[r2SCAN] Au3Cu (P4/mmm): formation energy per atom = -0.04 eV/atom [experimental value: Au3Cu (phase not stated): formation enthalpy = -16.1 kJ/mol (298 K)]
[RPA@r2SCAN] V4C3 (Cmmm): formation energy per atom = -0.52 eV/atom
[HSE06] Hg₄S₃Se₃Zn₂ (P3m1): formation energy per atom = -0.46 eV/atom
[MS2] Au₃CsSe₂ (P3̄m1) (remark: doubtful: it includes the strain energy of another functional's geometry): formation energy per atom = -0.38 eV/atom
[PET-OMat-S (machine-learned potential)] Na2CdI4 (I-42m): formation energy per atom = -1.09 eV/atom
[HSE06] Ni₂SnZr (P6₃/mmc): formation energy per atom = -0.58 eV/atom
[r2SCAN+SOC] In₃Zn₂ (P3̄m1): formation energy per atom = 0.08 eV/atom
[PBEsol] GaLaOSe₂ (Pbcm): formation energy per atom = -1.83 eV/atom